Task: estimate the PBEsol result for fluorite-type CoSi2 (-0.5% uniaxial strain along [111]).
Answer: mean density of states in a window of roughly ±0.2 eV centred on E_F 0.337 states/eV per atom, average electron speed at the Fermi level 7.606 10⁵ m/s, ΔE vs. the undeformed cell 0.259 meV atom⁻¹ and longitudinal stress in uniaxial tension (+) or compression (−) -1.286 GPa

Q: What does LDA give for ZrZn3 [C2/m, #12] (on the lattice of ZrAl3)?
A: The mean density of states in a window of roughly ±0.2 eV centred on E_F is 0.725 states/eV per atom.

Task: estimate the LDA result for γ-TiAl [P4/mmm, #123].
Answer: mean density of states in a window of roughly ±0.2 eV centred on E_F 0.920 states/eV per atom and average electron speed at the Fermi level 3.632 10⁵ m/s

Q: What does revPBE give for Ba2MnFeO6 [P4/mmm, #123] (-2.4% uniaxial strain along [100])?
A: The mean density of states in a window of roughly ±0.2 eV centred on E_F is 0.306 states/eV per atom, the spin polarisation near the Fermi level is 62.82 % and the largest atomic spin magnetic moment is 3.008 Bohr magnetons.

Q: What does PBEsol give for TaTiSi2 [Cmmm] (-2% biaxial strain in the (001) plane)?
A: The mean density of states in a window of roughly ±0.2 eV centred on E_F is 0.529 states/eV per atom, the ΔE vs. the undeformed cell is 7.798 meV atom⁻¹ and the half-trace of the in-plane stress tensor (compression negative) is -4.121 GPa.

Q: What does r²SCAN+rVV10 give for InS [F-43m]?
A: The mean density of states in a window of roughly ±0.2 eV centred on E_F is 0.575 states/eV per atom and the average electron speed at the Fermi level is 4.703 10⁵ m/s.

Task: estimate the PBE result for Sn2Si2CGe3 [R3m, #160] (-1% biaxial strain in the (0001) plane).
Answer: mean density of states in a window of roughly ±0.2 eV centred on E_F 0.104 states/eV per atom

Q: What does PBE give for YAuH2O4 [Pm, #6]?
A: The mean density of states in a window of roughly ±0.2 eV centred on E_F is 0.337 states/eV per atom.